Computed values

α-aluminum(III) oxide, Hf(Al)–Hf(Al), charge +1, spin 1/2, about D3 symmetry, nucleus: Al with 6 O at 1.81 to 2.00 Å, 2.92 Å from the atom with the most spin, mean of 6 alike / DD-PBE0 on HSE06 geometries (remark: the isotropic part lacks core polarization) / isotropic ²⁷Al hyperfine coupling a 3.64 MHz / axial ²⁷Al hyperfine coupling b (A∥ = a + 2b) 0.39 MHz
w-aluminium nitride, Mg(Al)–C(N), charge -1, spin 1/2, about C3v symmetry, nucleus: Al with 4 N at 1.90 to 1.93 Å, 2.82 Å from the atom with the most spin / DD-PBE0 on HSE06 geometries (remark: the isotropic part lacks core polarization) / isotropic ²⁷Al hyperfine coupling a -3.13 MHz / axial ²⁷Al hyperfine coupling b (A∥ = a + 2b) 0.50 MHz